RPBE predicts that Pd_1 on Ni(111) has a nearest-neighbor Ni distance at the lowest-energy site of 2.49 Å, a vertical adatom height in the most favourable adsorption site, referenced to the clean surface's outermost atom of 2.00 Å, a Bader charge in the most favourable adsorption site of -0.14 e, an unsigned Hirshfeld spin moment of the adatom in its ground-state adsorption site of 0.21 μB and a ΔE$_{hcp}$-fcc of 0.025 eV.
r2SCAN+rVV10 gives a single Rh adatom on bare NiAl(110) a nearest Ni neighbor distance in the transition-state geometry of the most favorable hop of 2.29 Å, an adatom height at the transition state of the easiest hop, relative to the clean surface's outermost atom of 1.63 Å, a Bader charge in the transition state (TS) of the easiest hop of -0.85 e and an adatom local spin magnetic moment, magnitude, by Hirshfeld analysis at the saddle of the minimum-barrier hop of 0.80 μB.